Simulation summary

| Crystal | System | Theory | Remark | Energy relative to the wurtzite phase [meV per formula unit] |
|---|---|---|---|---|
| ZB AlN containing 25% beryllium and 25% hafnium (cation basis) | zero pressure, one Al24Be12Hf12N48 SQS | DFT (r2SCAN) | not checked against measurements | 121.8 |